Relaxed structures from a DFT study of P on Ga's site at the As core of the 30° Shockley partial in GaAs (F-43m)

They can include metastable forms and reference structures, such as a clean host or a free molecule. Learned potentials proposed many of the starting structures, and made any amorphous part.

The defect in the dipole's cell (As288Ga287P, charge -1, net moment 1 μB), relaxed in r2SCAN:
576
Lattice="21.4436 -19.6645 0.9696 20.3312 19.6645 -0.8532 0 0 16.0337" pbc="T T T"
As 12.492 9.388 -0.378
Ga 28.723 10.234 -0.272
As 17.186 6.115 -0.201
As 24.153 6.122 -0.153
Ga 19.507 6.931 -0.16
Ga 26.458 6.94 -0.201
As 19.486 9.387 -0.167
As 26.427 9.39 -0.199
Ga 14.825 10.205 -0.244
Ga 21.803 10.204 -0.155
As 14.854 12.668 -0.21
Ga 24.218 3.67 -0.103
As 21.806 12.659 -0.113
Ga 17.185 13.483 -0.131
Ga 24.116 13.481 -0.134
As 17.25 15.94 -0.041
As 24.139 15.932 -0.049
Ga 19.581 16.776 -0.009
Ga 26.863 -2.859 0.228
Ga 12.985 -2.907 0.337
As 31.644 -3.588 0.389
Ga 10.722 -6.27 0.502
Ga 31.624 -6.071 0.486
As 10.745 -3.872 0.535
As 8.39 -7.001 0.621
Ga 6.103 -2.886 0.759
Ga 34 -2.808 0.861
As 6.114 -0.423 0.941
Ga 3.887 0.436 1.003
As 41.219 -0.425 1.111
Ga 38.931 0.411 1.167
As 4.213 2.881 1.209
As 34.162 -0.365 1.283
Ga 6.583 3.672 1.262
As 6.638 6.132 1.358
Ga 34.488 3.751 1.51
As 34.526 6.194 1.543
Ga 8.997 6.886 1.505
As 11.409 2.747 1.637
Ga 11.327 10.242 1.598
As 32.19 2.998 1.677
As 13.679 6.106 1.695
Ga 29.909 7 1.68
As 29.892 9.437 1.707
Ga 13.714 3.642 1.758
Ga 27.68 3.68 1.849
As 27.623 6.135 1.794
Ga 16.006 6.929 1.787
As 15.996 9.389 1.774
As 22.958 9.382 1.846
Ga 18.322 10.205 1.834
Ga 25.267 10.197 1.814
As 18.423 2.846 1.887
As 25.384 2.855 1.904
Ga 20.735 3.662 1.906
As 20.675 6.116 1.852
Ga 22.988 6.931 1.85
As 25.256 12.644 1.853
As 18.337 12.663 1.876
Ga 20.657 13.484 1.901
As 9.486 -0.663 1.997
As 23.223 -0.422 2.036
As 30.046 -0.408 1.951
Ga 11.717 0.309 2.015
Ga 18.546 0.395 2.041
Ga 25.522 0.402 2.001
As 20.704 15.939 1.99
Ga 23.02 16.774 1.979
As 16.245 -0.428 2.066
As 18.727 -16.789 2.214
Ga 21.04 -15.959 2.18
As 21.045 -3.688 2.181
Ga 16.402 -2.874 2.216
Ga 23.356 -2.873 2.182
As 21.107 -13.503 2.254
Ga 16.499 -12.666 2.317
Ga 23.428 -12.687 2.259
As 16.503 -10.218 2.341
As 23.451 -10.229 2.286
Ga 18.811 -9.405 2.292
Ga 25.777 -9.418 2.323
As 18.791 -6.953 2.273
As 25.77 -6.96 2.297
Ga 21.102 -6.139 2.253
As 14.125 -3.734 2.332
As 28.054 -3.682 2.275
Ga 30.374 -2.822 2.315
Ga 14.162 -6.173 2.372
Ga 28.095 -6.139 2.366
Ga 32.171 0.657 2.377
As 30.455 -10.288 2.456
Ga 11.877 -9.436 2.481
As 11.862 -6.999 2.516
As 32.793 -6.943 2.525
Ga 9.55 -3.037 2.504
Ga 7.226 -6.208 2.643
As 7.237 -3.775 2.709
Ga 35.134 -6.155 2.752
As 35.189 -3.696 2.843
Ga 37.545 -2.892 2.942
Ga 7.446 0.394 2.87
As 2.806 -0.425 3.008
Ga 0.531 0.419 3.055
As 37.787 -0.437 3.154
Ga 35.506 0.368 3.249
As 7.771 2.823 3.27
As 35.613 2.858 3.466
Ga 10.158 3.56 3.556
As 10.161 6.052 3.56
Ga 33.38 6.993 3.571
As 12.493 9.395 3.632
Ga 31.084 3.849 3.693
As 31.051 6.263 3.687
Ga 12.487 6.917 3.672
Ga 28.738 10.222 3.734
As 14.918 2.836 3.809
As 28.843 2.861 3.841
As 17.186 6.116 3.809
Ga 19.507 6.932 3.849
Ga 26.464 6.947 3.804
As 19.487 9.387 3.841
As 26.432 9.396 3.807
Ga 14.824 10.213 3.765
As 14.845 12.677 3.801
As 21.916 2.85 3.919
Ga 17.241 3.66 3.87
Ga 24.218 3.668 3.901
As 24.159 6.122 3.852
Ga 21.805 10.206 3.854
As 21.813 12.662 3.894
Ga 17.177 13.484 3.883
Ga 24.127 13.483 3.873
As 19.762 -0.422 4.035
As 26.633 -0.423 4.047
Ga 22.056 0.399 4.025
Ga 28.916 0.381 3.975
As 17.23 15.941 3.98
As 24.171 15.941 3.953
Ga 19.558 16.773 4.008
As 12.742 -0.456 4.148
Ga 15.054 0.387 4.056
As 22.177 -16.783 4.179
Ga 17.575 -15.962 4.237
Ga 24.509 -15.954 4.186
As 17.583 -3.695 4.213
As 24.534 -3.694 4.21
Ga 19.881 -2.872 4.177
Ga 26.85 -2.868 4.243
As 17.638 -13.503 4.306
As 24.585 -13.499 4.267
Ga 19.949 -12.684 4.267
Ga 26.921 -12.69 4.321
As 19.966 -10.227 4.294
As 26.952 -10.228 4.34
Ga 22.283 -9.412 4.286
As 22.268 -6.958 4.266
Ga 17.634 -6.145 4.281
Ga 24.588 -6.147 4.286
Ga 12.946 -2.897 4.314
Ga 15.354 -9.419 4.365
Ga 29.291 -9.423 4.434
As 15.335 -6.977 4.357
As 29.301 -6.944 4.392
As 31.66 -3.586 4.393
As 13.051 -10.239 4.453
Ga 10.684 -6.163 4.524
Ga 31.63 -6.071 4.489
As 8.387 -6.999 4.628
As 10.653 -3.702 4.564
Ga 6.16 -2.913 4.754
Ga 34.039 -2.846 4.853
As 6.347 -0.446 4.898
Ga 32.255 0.652 4.861
Ga 4.047 0.416 4.98
As 41.14 -0.426 5.149
Ga 38.857 0.414 5.214
As 4.237 2.875 5.209
As 34.377 -0.432 5.278
Ga 6.589 3.68 5.262
As 6.642 6.141 5.36
Ga 34.509 3.757 5.492
Ga 8.987 6.924 5.523
As 32.227 2.977 5.643
As 34.534 6.198 5.556
Ga 11.328 10.252 5.607
As 11.377 2.776 5.662
As 13.675 6.106 5.708
Ga 29.905 7.008 5.719
As 29.893 9.442 5.73
Ga 13.717 3.639 5.776
Ga 27.672 3.684 5.827
As 27.619 6.139 5.802
Ga 16.007 6.929 5.796
As 15.997 9.39 5.78
Ga 18.324 10.204 5.841
Ga 25.272 10.198 5.823
As 30.243 -0.351 5.945
As 18.441 2.853 5.892
As 25.378 2.854 5.912
Ga 20.75 3.668 5.912
As 20.684 6.121 5.859
Ga 22.995 6.934 5.855
As 22.962 9.386 5.853
As 25.26 12.647 5.865
As 18.342 12.661 5.881
Ga 20.662 13.484 5.906
As 16.317 -0.426 6.029
Ga 18.603 0.403 6.018
Ga 25.489 0.401 6.035
As 20.713 15.94 5.988
Ga 23.03 16.778 5.974
As 23.202 -0.425 6.054
As 18.711 -16.786 6.228
Ga 21.027 -15.956 6.193
As 21.046 -3.69 6.196
Ga 16.418 -2.877 6.206
Ga 23.355 -2.875 6.194
Ga 11.621 0.366 6.203
As 21.101 -13.5 6.264
Ga 16.505 -12.665 6.329
Ga 23.422 -12.678 6.269
As 23.452 -10.222 6.294
Ga 18.814 -9.405 6.306
Ga 25.779 -9.408 6.333
As 18.792 -6.954 6.29
As 25.778 -6.949 6.305
Ga 21.103 -6.142 6.265
As 14.129 -3.717 6.299
As 28.077 -3.662 6.277
Ga 30.402 -2.785 6.312
As 16.506 -10.217 6.364
Ga 14.17 -6.166 6.36
Ga 28.107 -6.125 6.368
As 30.451 -10.262 6.468
Ga 11.883 -9.447 6.464
As 11.875 -7.013 6.473
As 32.79 -6.935 6.535
Ga 7.233 -6.213 6.656
As 7.227 -3.775 6.746
Ga 9.53 -3.014 6.664
Ga 35.13 -6.149 6.771
As 35.173 -3.69 6.879
Ga 37.524 -2.879 6.964
As 2.847 -0.419 6.954
Ga 0.565 0.42 7.016
Ga 7.342 0.426 6.987
As 37.699 -0.419 7.213
As 9.52 -0.613 7.258
Ga 35.406 0.445 7.34
As 7.752 2.853 7.285
As 35.597 2.903 7.488
Ga 10.148 3.607 7.578
As 10.153 6.087 7.57
Ga 33.373 7.002 7.583
As 12.495 9.408 7.639
Ga 31.086 3.734 7.68
As 31.071 6.187 7.688
Ga 12.488 6.933 7.68
Ga 28.729 10.232 7.745
As 14.954 2.853 7.814
As 28.815 2.887 7.84
As 17.201 6.133 7.816
Ga 26.462 6.942 7.815
As 19.493 9.395 7.85
As 26.432 9.393 7.817
Ga 14.83 10.215 7.772
As 14.856 12.676 7.806
Ga 29.001 0.442 7.91
As 21.922 2.852 7.929
Ga 17.268 3.68 7.875
Ga 24.224 3.673 7.911
As 24.157 6.125 7.862
Ga 19.52 6.942 7.856
Ga 21.81 10.209 7.863
As 21.81 12.663 7.903
Ga 17.188 13.487 7.886
Ga 24.122 13.481 7.883
As 19.754 -0.418 8.049
As 26.702 -0.411 8.025
Ga 15.224 0.414 8.029
Ga 22.047 0.399 8.042
As 17.25 15.943 7.977
As 24.143 15.934 7.963
Ga 19.582 16.777 8.011
As 12.98 -0.46 8.079
As 22.185 -16.783 8.179
Ga 24.515 -15.955 8.186
As 17.57 -3.687 8.225
As 24.545 -3.685 8.217
Ga 19.874 -2.869 8.186
Ga 26.864 -2.86 8.244
Ga 17.577 -15.958 8.255
As 17.64 -13.502 8.319
As 24.585 -13.499 8.268
Ga 19.951 -12.682 8.279
Ga 26.92 -12.692 8.327
As 19.972 -10.226 8.304
As 26.951 -10.228 8.349
Ga 22.288 -9.41 8.298
As 22.276 -6.955 8.275
Ga 17.624 -6.139 8.292
Ga 24.596 -6.14 8.294
Ga 12.995 -2.915 8.312
Ga 15.339 -9.401 8.377
Ga 29.283 -9.406 8.444
As 15.315 -6.948 8.374
As 29.295 -6.933 8.403
As 31.643 -3.585 8.406
As 13.031 -10.213 8.472
Ga 10.738 -6.292 8.517
Ga 31.624 -6.067 8.501
As 10.762 -3.883 8.54
As 8.399 -7.001 8.636
Ga 6.109 -2.899 8.769
Ga 33.999 -2.807 8.878
As 6.147 -0.427 8.926
Ga 3.906 0.439 9.01
As 41.213 -0.425 9.138
Ga 38.927 0.411 9.19
As 4.216 2.886 9.223
As 34.16 -0.365 9.301
Ga 6.579 3.686 9.281
As 6.635 6.146 9.375
Ga 34.488 3.751 9.53
Ga 8.978 6.946 9.534
As 11.431 2.839 9.633
As 34.528 6.193 9.565
Ga 11.33 10.255 9.617
As 32.189 2.999 9.696
As 13.697 6.14 9.71
Ga 29.912 7.009 9.699
As 29.896 9.45 9.729
As 9.601 -0.599 9.795
Ga 13.755 3.685 9.774
As 27.626 6.142 9.812
Ga 16.025 6.951 9.804
As 16.005 9.407 9.791
Ga 25.28 10.212 9.831
As 18.451 2.862 9.901
As 25.386 2.858 9.922
Ga 20.758 3.677 9.921
Ga 27.682 3.684 9.867
As 20.689 6.129 9.869
Ga 23 6.943 9.867
As 22.97 9.396 9.863
Ga 18.331 10.217 9.851
As 18.344 12.672 9.893
As 25.274 12.663 9.869
Ga 20.665 13.49 9.919
As 30.043 -0.407 9.969
Ga 11.792 0.43 9.983
Ga 18.62 0.412 10.047
Ga 25.524 0.404 10.019
As 20.714 15.945 10.006
Ga 23.033 16.777 9.998
As 16.339 -0.413 10.066
As 23.225 -0.419 10.055
As 18.727 -16.789 10.233
Ga 21.039 -15.958 10.2
As 21.05 -3.685 10.201
Ga 16.418 -2.865 10.229
Ga 23.36 -2.87 10.2
As 21.107 -13.503 10.273
Ga 16.5 -12.666 10.337
Ga 23.428 -12.685 10.279
As 23.452 -10.228 10.305
Ga 18.814 -9.404 10.311
Ga 25.777 -9.415 10.343
As 18.794 -6.953 10.293
As 25.77 -6.958 10.316
Ga 21.105 -6.138 10.271
As 28.054 -3.68 10.293
Ga 30.374 -2.821 10.332
As 16.505 -10.216 10.363
Ga 14.155 -6.125 10.39
Ga 28.096 -6.137 10.385
As 14.113 -3.663 10.354
Ga 32.168 0.658 10.396
As 30.447 -10.246 10.476
Ga 11.878 -9.412 10.508
As 32.794 -6.933 10.542
Ga 9.577 -2.977 10.479
As 11.861 -6.965 10.553
Ga 7.247 -6.184 10.657
As 7.267 -3.742 10.719
Ga 35.136 -6.15 10.769
Ga 7.511 0.413 10.811
As 35.19 -3.692 10.86
Ga 37.546 -2.89 10.96
As 2.836 -0.423 11.02
Ga 0.552 0.419 11.069
As 37.784 -0.437 11.174
Ga 35.503 0.367 11.268
As 7.79 2.835 11.271
As 35.615 2.857 11.484
Ga 10.154 3.627 11.544
As 10.161 6.103 11.562
Ga 33.38 7.001 11.589
As 12.498 9.409 11.65
Ga 31.084 3.853 11.711
As 31.052 6.268 11.705
Ga 12.496 6.935 11.688
As 14.969 2.882 11.815
As 17.205 6.143 11.825
Ga 26.471 6.961 11.822
As 26.443 9.414 11.826
Ga 14.829 10.221 11.784
Ga 28.747 10.254 11.753
As 14.849 12.684 11.818
As 21.922 2.857 11.94
As 28.843 2.864 11.859
Ga 17.283 3.694 11.884
Ga 24.224 3.676 11.92
As 24.166 6.131 11.87
Ga 19.524 6.95 11.866
As 19.498 9.403 11.858
Ga 21.815 10.218 11.871
As 21.825 12.673 11.911
Ga 17.181 13.489 11.9
Ga 24.139 13.496 11.892
As 12.89 -0.321 12.035
Ga 15.197 0.45 12.039
Ga 22.064 0.404 12.05
Ga 28.914 0.382 11.994
As 17.236 15.944 11.997
As 24.192 15.952 11.969
Ga 19.565 16.775 12.024
As 19.771 -0.414 12.068
As 26.63 -0.422 12.067
As 22.183 -16.783 12.196
Ga 24.514 -15.956 12.207
As 17.584 -3.687 12.231
As 24.534 -3.692 12.229
Ga 19.883 -2.866 12.194
Ga 17.576 -15.963 12.255
As 17.64 -13.504 12.323
As 24.586 -13.5 12.285
Ga 19.951 -12.683 12.286
Ga 26.921 -12.69 12.344
As 19.968 -10.227 12.312
Ga 22.284 -9.411 12.305
As 22.269 -6.956 12.285
Ga 17.634 -6.138 12.297
Ga 24.589 -6.145 12.306
Ga 26.851 -2.867 12.262
As 26.953 -10.227 12.361
Ga 15.351 -9.401 12.377
As 15.329 -6.954 12.369
As 29.3 -6.937 12.416
As 31.66 -3.584 12.412
Ga 12.93 -2.804 12.351
As 13.05 -10.227 12.473
Ga 29.288 -9.412 12.464
Ga 10.681 -6.062 12.549
Ga 31.63 -6.068 12.509
As 8.401 -6.959 12.65
As 10.625 -3.567 12.605
Ga 6.184 -2.891 12.776
Ga 34.04 -2.845 12.871
As 6.433 -0.436 12.889
Ga 32.254 0.653 12.879
Ga 4.109 0.411 12.982
As 41.151 -0.425 13.16
Ga 38.865 0.414 13.229
As 4.249 2.871 13.223
As 34.375 -0.431 13.297
Ga 6.601 3.665 13.287
As 6.651 6.13 13.374
Ga 34.509 3.757 13.507
As 11.408 2.763 13.573
As 34.535 6.198 13.569
Ga 8.995 6.914 13.554
Ga 11.329 10.25 13.629
P 11.449 0.429 13.733
As 32.227 2.978 13.659
As 13.675 6.1 13.72
Ga 29.905 7.017 13.735
As 29.893 9.453 13.746
Ga 13.751 3.63 13.793
Ga 27.672 3.688 13.845
As 27.62 6.144 13.82
Ga 16.006 6.929 13.813
As 15.998 9.39 13.797
Ga 25.278 10.214 13.841
As 18.441 2.858 13.914
As 25.378 2.857 13.931
Ga 20.75 3.672 13.933
As 20.686 6.126 13.878
Ga 22.998 6.94 13.874
As 22.968 9.394 13.871
Ga 18.325 10.206 13.859
As 18.344 12.663 13.898
As 25.272 12.664 13.884
Ga 20.665 13.487 13.922
As 30.242 -0.351 13.963
As 20.721 15.943 14.004
Ga 23.04 16.781 13.991
As 16.304 -0.415 14.07
As 23.196 -0.422 14.082
Ga 18.592 0.407 14.051
Ga 25.485 0.403 14.057
As 18.714 -16.787 14.244
Ga 21.032 -15.957 14.21
As 21.042 -3.687 14.215
Ga 16.404 -2.868 14.217
Ga 23.352 -2.873 14.213
As 21.103 -13.501 14.281
Ga 16.505 -12.662 14.342
Ga 23.424 -12.679 14.288
As 23.453 -10.223 14.312
Ga 18.814 -9.402 14.322
As 18.79 -6.951 14.306
As 25.778 -6.95 14.324
Ga 21.101 -6.139 14.282
As 14.111 -3.688 14.322
As 28.077 -3.661 14.298
Ga 30.402 -2.785 14.331
As 16.505 -10.213 14.372
Ga 25.78 -9.41 14.353
Ga 14.16 -6.137 14.37
Ga 28.107 -6.124 14.392
As 30.454 -10.27 14.492
Ga 11.876 -9.418 14.475
As 11.863 -6.976 14.484
As 32.791 -6.937 14.554
Ga 7.244 -6.17 14.68
Ga 35.13 -6.15 14.79
As 7.256 -3.73 14.775
Ga 9.526 -2.823 14.759
As 35.175 -3.69 14.896
Ga 37.526 -2.879 14.98
As 2.872 -0.417 14.954
Ga 0.584 0.417 15.022
Ga 7.391 0.35 15.053
As 37.703 -0.419 15.226
As 7.735 2.807 15.302
Ga 35.409 0.445 15.355
As 9.604 -0.465 15.529
As 35.598 2.903 15.502
Ga 10.146 3.473 15.582
As 10.167 5.998 15.567
Ga 33.372 7.003 15.592
Ga 31.086 3.734 15.695
As 31.071 6.186 15.701
Ga 12.479 6.907 15.696
As 14.926 2.808 15.839
Ga 29.001 0.442 15.927
As 28.815 2.887 15.856
Ga 17.236 3.657 15.893
As 12.818 -0.507 16.027
As 26.703 -0.41 16.043
As 21.914 2.85 15.951
As 19.729 -0.418 16.085
Ga 15.078 0.343 16.051
Ga 22.027 0.398 16.069
As 22.191 -16.785 16.195
Ga 24.522 -15.959 16.203
As 17.559 -3.683 16.239
As 24.544 -3.686 16.234
Ga 19.863 -2.869 16.203
Ga 17.578 -15.958 16.269
As 17.639 -13.5 16.333
As 24.59 -13.503 16.283
Ga 19.951 -12.682 16.295
Ga 26.927 -12.702 16.342
As 19.97 -10.226 16.32
Ga 22.287 -9.41 16.314
As 22.274 -6.955 16.291
Ga 17.618 -6.135 16.307
Ga 24.594 -6.141 16.311
As 26.954 -10.236 16.366
Ga 15.338 -9.403 16.383
As 15.312 -6.954 16.374
As 29.297 -6.943 16.424
As 13.029 -10.212 16.475
Ga 29.288 -9.419 16.468
